Calculated properties

Within r²SCAN, Hf3W2 (R-3m, rhombohedral) is found to have a ΔH_f of 0.05 eV atom⁻¹.
Within PET-OMat-S (machine-learned potential), Ni3WB4 (Cm) is found to have a ΔH_f of -0.17 eV atom⁻¹.
Ti3TaZn2 (P-3m1) was studied in r²SCAN, where its ΔH_f equals -0.11 eV atom⁻¹.
Within r²SCAN+rVV10, Nb2Mn3Sn (R-3m) is found to have a ΔH_f of 0.00 eV atom⁻¹.
Within MACE-MPA-0 (machine-learned potential), SrCr2C2 (I4/mmm) is found to have a ΔH_f of -0.03 eV atom⁻¹.
Within HSE, AgPt3 (Pmmm) (remark: doubtful: it includes the strain energy of another functional's geometry) is found to have a ΔH_f of 0.02 eV atom⁻¹.
La3PdAl3Si2 (P-62m, hexagonal) was studied in HSE, where its ΔH_f equals -0.80 eV atom⁻¹.
Within MACE-MPA-0 (machine-learned potential), SbInO3 (R3c) is found to have a ΔH_f of -1.54 eV atom⁻¹.